{"formula": "hexagonal lanthana", "case": "point defect Ni_La, in its lowest form at each charge", "xc": "r2SCAN", "remark": "the supercell may bias an open shell's anisotropy; not checked against measurements", "minimum principal component of the elastic dipole tensor for q = 0 (positive = expansive) [eV]": -8.8, "intermediate principal elastic dipole component, charge 0 (sign convention: positive = expansive) [eV]": -8.8, "P_1 in the 0 charge state (elastic dipole principal values ordered P_1 ≥ P_2 ≥ P_3, positive for dilatation of the crystal) [eV]": 0.6}
{"formula": "cubic titanium mononitride (TiN)", "sg": "Fm-3m", "case": "zinc diffusing interstitially", "xc": "optB86b-vdW on r2SCAN geometries", "remark": "not checked against measurements", "3D migration barrier [eV]": 1.27, "E_sol of Zn at the highest saddle point (μ_Zn = E_bulk) [eV]": 10.40}
{"formula": "bare monoclinic HfO2(001)", "case": "surface Hf atom (bonded to 6 O, and to O of the adsorbate; 1.1 Å below the adsorbate-free surface's top heavy atom) beside intact adsorbed MeOH, coverage 0.95 per nm²", "xc": "PBEsol ΔSCF on r2SCAN+rVV10 geometries", "remark": "its lab check passed, but had no case like this; the surface is metastable, as it has a lower form; at best metastable, as a reacted form is lower; less sure for a transition metal in a compound", "hafnium 4f7/2 core-electron binding energy shift (ΔCEBE) from the same level in the substrate [eV]": 0.11}
{"formula": "low-density non-crystalline InGaZnO4 (mass density 4.75 g/cm³)", "case": "O atom (bonded to 1 In, 2 Ga and 1 Zn at 1.89 to 2.34 Å), defect-free, quenched sample 8", "xc": "LAK on r2SCAN geometries", "remark": "such values missed their lab check; a learned potential made the glass", "¹⁷O C_Q [MHz]": 3.76}
{"formula": "W_6 cluster on the clean wurtzite ZnO(10-10) surface", "case": "unreacted with the surface", "xc": "rev-vdW-DF2", "remark": "the same calculation in r2SCAN+rVV10 missed its lab check; a larger cell may hold a lower, longer shape; rests on an intact structure that is metastable against reacting with the surface; the flat form isn't level", "energy of the heaped or upright form less the flat-lying form [eV]": -1.45}
{"formula": "gaseous Rh(SiCl3)Cl2", "xc": "ωB97X-D3(BJ)", "remark": "a ground state's spin is unsure", "dipole moment μ [D]": 2.73}
{"formula": "aqueous cleavage of the B-N bond of B(OH)2-NHBH2 (a cluster model of boron nitride) by water", "case": "3 further explicit waters, in pure water, associative path", "xc": "LC-ωPBE-D3(BJ)/SMD//B3LYP-D4", "remark": "this method missed its lab check; a lower path may exist", "free energy of activation ΔG_act (25 °C, max. rise from reactants or any prior minimum) [kJ mol⁻¹]": 100.2, "log10 of the Eyring rate constant per bond (s⁻¹) in pure water at 25 °C": -4.8}
{"formula": "beta-Si3N4", "sg": "P63/m", "case": "Ge on Si's site next to a vacancy of N, charge 0, spin 1/2, on the N site with 3 Si at a mean 1.73 Å, about Cs symmetry, nucleus: N with 2 Si at 1.72 Å and 1 Ge at 1.95 Å, 3.02 Å from the atom with the most spin", "xc": "r2SCAN on HSE06 geometries", "¹⁴N nuclear quadrupole coupling constant [MHz]": -2.78, "net spin within the atom's Voronoi cell [electrons]": 0.041}